Mo1 Ti5 (space group P4/mmm) was studied in r2SCAN, where its average QTAIM atomic volume of Ti equals 15.9 Å3 and its average QTAIM atomic volume of Mo equals 22.8 Å3.